Simulation summary

According to scalar-relativistic r2SCAN, an isolated pair of neutral Cu and Ta atoms (lowest electronic state found, relative to the separate atoms) (remark: not checked against measurements; lacks spin-orbit coupling, which matters here) has an interaction energy (1.6 Å apart) of 6.448 eV, an interaction energy (1.8 Å apart) of 1.055 eV, an interaction energy (2 Å apart) of -1.206 eV and an interaction energy (2.2 Å apart) of -2.057 eV.

At the ωB97M-V//ωB97X-D3(BJ) level, gaseous Ir(CNMe) (name: (methyl isocyanide)iridium) (remark: not checked against measurements; unsure, as CCSD(T) disagrees; includes a large, rough spin-orbit shift) shows a vertical electron affinity of -0.01 eV, an adiabatic electron affinity of 0.53 eV and an anion vertical detachment energy of 0.86 eV.

At the PBEsol level, L11 PtCu [R-3m] shows a lattice constant a of 2.700 Å and a lattice constant c of 12.7358 Å. In experiments on it, a = 2.7, c = 12.9 Å (L1_1 (rhombohedral, ordered)).

At the r2SCAN+rVV10 level, the reaction triazole* → triazole at a full inhibitor layer of 1,2,4-triazole (bound by triazole + OH* → C2H2N3* + H2O; 2.7 per nm²) on OH-terminated amorphous Al2O3 (7.2 OH nm⁻²) (supercell area of 1.11 nm²) (remark: this method missed its lab check on layers' densities and losses; one patch of a glass that a learned potential made; the saddle may be that of another motion; the slab has a lower form) shows an activation barrier of 0.80 eV.